Simulation summary

When Ni_Au in Al2Au [Fm-3m] is calculated with r2SCAN, the Bader charge of Ni is -3.92 e, the magnetic moment of Ni is 0 μB, the relaxation volume is -9.0 Å³ and the shortest Ni-Al distance is 2.45 Å.
When an Ni atom inserted into amorphous ZrSiO4 (in the 0 charge state, mean over the most stable site of each cell) is calculated with r2SCAN (remark: a learned potential made the glass), the Bader charge of Ni is 0.29 e and the net spin moment is 0.0 μB.
We ran r2SCAN on nickel diffusion by exchange with a vacancy in W [Pm-3n] (substitutional on the W site, paired with V_W) and found that its Bader charge of Ni (at the transition state) is -0.50 e, its magnetic moment of Ni (at the transition state) is 0 μB, its relaxation volume (at the transition state) is -11.2 Å³ and its shortest Ni-W distance (at the transition state) is 2.49 Å.
When a Ni atom (in C3NiO3; bonded to 3 C, and to O of the surface) of the adsorbed product of the step Ni(CO)4 → Ni(CO)3* + CO on hydroxyl-terminated α-Al2O3(0001) at a bridging OH coverage of 15.3 nm⁻² (0.73 nm⁻² coverage) is calculated with r²SCAN on r²SCAN+rVV10 geometries (remark: the product may have lower forms), the Bader charge of Ni (ground state) is 0.57 e, the Bader charge of Ni (with the core hole, counting its charge) is 0.68 e and the adsorbate's gain of Bader electrons with the core hole (which overstates the charge transfer) is 0.14.